Computed values

formula, space group, system, theory, N(E) within ~0.2 eV of E_F [states/eV per atom], average v_F [10⁵ m/s]
zirconium nitride (ZrN), No. 225, at the lattice parameters of TiN, revPBE, 0.257, 12.24